First-principles data

We ran r2SCAN meta-GGA on InZnGeN3 in Pna2_1 and found that its ΔH_f is -0.2 eV/atom.
We ran derived from DFT (r2SCAN) on KCO3 in P21212 and found that its r2SCAN mean-field band gap underlying one-shot GW is 5.17 eV.
When Rb3UTe4 in P2/c is calculated with HSE06 hybrid DFT, the calculated energy gap is 1.3 eV.
When Mg5TiO6 in P31m (no spin) is calculated with r2SCAN meta-GGA, the ΔH_f is -2.9 eV/atom.